First-principles data

Formula  Symmetry  Method  Result
Bi2B8O15  P21  HSE06  calculated direct gap E_g^dir 6.21 eV; calculated band-gap energy (incl. SOC) 5.22 eV; calculated direct band gap with SOC 5.42 eV
AgMnOTe  P4/nmm  r2SCAN  number of 4d electrons per silver atom in filled states 9.8; centroid of the occupied Ag 4d PDOS (E_F = 0) -4.29 eV; number of 3d electrons per manganese atom in filled states 5.1; centroid of the occupied Mn 3d PDOS (E_F = 0) -3.42 eV; number of 2p electrons per oxygen atom in filled states 5.2; centroid of the occupied O 2p PDOS (E_F = 0) -5.12 eV
Li3Mg2WO6 (lithium magnesium tungsten oxide)  C2/m  r2SCAN+U  V_zz(Mg) 0.42 ×10²¹ V/m²; EFG asymmetry parameter η at the Mg site 0.89; Mg quadrupolar coupling constant C_Q (absolute value) 2.01 MHz; highest Mg NQR frequency 0.542 MHz; V_zz(W) 7.42 ×10²¹ V/m²; EFG asymmetry parameter η at the W site 0.41
ordered Mg0.5Zn0.5Ni3N  Fm-3m  r2SCAN  real part of the dielectric constant at a wavelength of 633 nm -0.36; imaginary permittivity ε″ at 633 nm 11